Calculated properties

formula; space group; system; method; remark; result
LaRhPdP2; P4/nmm; (100) surface, 6.3 Å film; DFT-PBEsol; -; near-Fermi-level density of states (DOS, window half-width ≈ 0.2 eV) 0.630 states/eV per atom
Mg3Se2Te; Cc; (010) surface, 19.4 Å film; hybrid DFT (HSE06); -; calculated min. direct gap 3.317 eV
PdZnIn4; P4/mmm; -; PET-OMat-S (machine-learned potential); -; volume 23.6 Å3/atom
LiTaIrAl; F-43m; (110) surface, 15.1 Å film; HISS; doubtful: it includes the strain energy of another functional's geometry; surface energy σ 2.81 J m⁻²
YInAlN3; P21; -; hybrid DFT (HSE06); -; "unit-cell edge length a 6.046 Å; b-axis lattice constant 5.333 Å; unit-cell parameter c 6.053 Å"
InAl2BP4; R3m; Ga substituting for Al (site 1 of 2), 1 in 8; DFT-PBEsol; -; substitutional energy 0.37 eV
InGa4P3As2; I-4m2; neutral P interstitial, 30-atom cell, from the pure elements; DFT (r2SCAN); -; formation energy E_f 3.41 eV
Y2CS; R-3m; neutral Cu interstitial (Cu(i)), 28-atom cell; DFT-PBEsol; -; near-Fermi-level density of states (DOS, window half-width ≈ 0.4 eV) 0.115 states/eV per atom
TiSnSe2Te2; P2/m; sheet, 1 layer; r²SCAN-L; doubtful; WF 5.36 eV
RbLiWO4; I-4; -; MACE-MPA-0 (machine-learned potential); -; "C44 14.50 GPa; ν_H 0.317; isotropic aggregate V_P 3.487 km/s; isotropic aggregate V_S 1.804 km/s; Debye temperature from elastic wave velocities 221.4 K"
RbKPdBr4; Pmmm; neutral Pd vacancy, 28-atom cell; DD-r²SCANH; -; "calculated occupied-unoccupied gap 3.449 eV; total spin moment per cell 2 Bohr magnetons; largest atomic spin magnetic moment 0.443 Bohr magnetons"
K2CaBr4; C2/m; (100) surface, 12.2 Å film; hybrid DFT (HSE06); -; calculated min. direct gap 5.391 eV
KAgF6; R-3m; (11-20) surface, 7.7 Å film; DFT-PBEsol; -; surface energy σ 0.05 J m⁻²
CuInSn2; P4/mmm; (110) surface, 6.8 Å film; AM05; -; WF 3.96 eV
MgPb2S2Se; I4/mmm; neutral missing Pb atom (v(Pb)), 30-atom cell; DFT (r2SCAN); -; "calculated largest energy gap near the Fermi level 1.626 eV; calculated occupied-unoccupied gap 0.000 eV"
Li2O (lithia); -; (311)-cut slab, about 14 Å thick, with Na for the outermost Li; HSEsol; -; calculated E_gap 2.47 eV
InAlO3; Pnma; (100) surface, 5.2 Å film; hybrid DFT (HSE06); -; surface energy σ 1.33 J m⁻²
RbKBa4Bi2O10; C2/m; -; DD-r²SCANH; -; calculated E_gap 4.12 eV
Ti5Fe4Ga; P4/mmm; -; DFT-PBEsol; -; "C33 230.9 GPa; C44 81.30 GPa; ν_H 0.308; isotropic aggregate V_P 6.548 km/s; isotropic aggregate V_S 3.447 km/s; Debye temperature from elastic wave velocities 488.3 K"
Cs2TlSb; P21/m; (010) surface, 4.7 Å film; DFT (LDA); -; E_vac − E_VBM 3.14 eV
Na2LiWO3F3; R3; -; DFT-PBEsol; doubtful: the cell and its end members may not have kept one structure; mixing enthalpy with respect to R3 Na3WO3F3 and R3 Li3WO3F3 8.591 meV/atom
GeSi11; R3; neutral missing Si atom (v(Si)) (site 3 of 7), 48-atom cell, Si-rich; DFT (r2SCAN); -; formation energy E_f 3.94 eV
Ag5Al6; C2/m; (001) surface, 13.3 Å film; HISS; doubtful: it includes the strain energy of another functional's geometry; surface energy σ 1.22 J m⁻²
CsAuI4O12; C2; neutral missing I atom (v(I)) (site 1 of 2), 36-atom cell, from the pure elements; TM; doubtful: it includes the strain energy of another functional's geometry; formation energy E_f 3.88 eV